Computed values

When NaBS₄O₁₄ (P2₁/c) is calculated with r²SCAN + spin-orbit coupling, the valence spin splitting is 0.00 meV, the valence spin splitting coefficient α is 0.00 eV Å, the conduction spin splitting is 0.00 meV and the conduction spin splitting coefficient α is 0.00 eV Å.